Calculated properties

We ran SCAN on WV2C (Cmcm) (remark: doubtful: it includes the strain energy of another functional's geometry) and found that its energy of formation is -0.27 eV/atom.
We ran DFT (r2SCAN) on Co2NiPd (P4/nmm) and found that its energy of formation is 0.02 eV/atom.
We ran hybrid DFT (HSE06) on WIr7 (Fm-3m) (remark: doubtful: it includes the strain energy of another functional's geometry) and found that its energy of formation is -0.17 eV/atom.
When Co2Pt4AuPd (P4mm) is calculated with DFT (r2SCAN), the energy of formation is -0.08 eV/atom.